Q: What does HSE06-D3(BJ)//r2SCAN+rVV10 give for a neutral Sb atom on Si's site in clean Si(001)-2×1, calculated in a cell of four dimers (1.18 nm² cell) (remark: r2SCAN+rVV10 missed its lab check)?
A: The segregation energy from the ninth atomic layer to the sixth atomic layer (negative if favourable) is -0.24 eV.

Task: estimate the HSE06-D3(BJ)//r2SCAN+rVV10 result for a neutral Si atom on Ge's site in clean Ge(001)-2×1 with −3.0% in-plane biaxial strain (in-plane supercell area 1.20 nm²) (remark: r2SCAN+rVV10 missed its lab check).
Answer: segregation energy from the ninth atomic layer to the sixth atomic layer (negative if favourable) 0.01 eV

Task: estimate the RPBE//r2SCAN+rVV10 result for a neutral P atom on Si's site in clean Si(001)-2×1 (2.36 nm² cell) (remark: r2SCAN+rVV10 missed its lab check).
Answer: segregation energy from the ninth atomic layer to the sixth atomic layer (negative if favourable) -0.12 eV

Q: What does r2SCAN+rVV10 give for a neutral C atom on Si's site in clean Si(001)-2×1, strained by +1.5% in its plane (A_cell = 2.44 nm²) (remark: this method missed its lab check)?
A: The segregation energy from the ninth atomic layer to the sixth atomic layer (negative if favourable) is -0.04 eV.

Task: estimate the rev-vdW-DF2//r2SCAN+rVV10 result for a neutral C atom on Ge's site in clean Ge(001)-(2×1) (in-plane supercell area 1.28 nm²) (remark: r2SCAN+rVV10 missed its lab check).
Answer: segregation energy from the ninth atomic layer to the sixth atomic layer (negative if favourable) -0.08 eV

Task: estimate the HSE06-D3(BJ)//r2SCAN+rVV10 result for a neutral Bi atom on Si's site in clean Si(001)-2×1 (2.36 nm² cell) (remark: r2SCAN+rVV10 missed its lab check; its electronic state is in doubt).
Answer: segregation energy from the ninth atomic layer to the sixth atomic layer (negative if favourable) -0.15 eV